DFT results

TiBiRu$_2$O$_6$ (space group R3)
functional: PBEsol
remark: doubtful: the cell and its end members may not have kept one structure
ΔE$_{mix}$ vs. R3c BiRuO$_3$ and R3c TiRuO$_3$: 108.2 meV/atom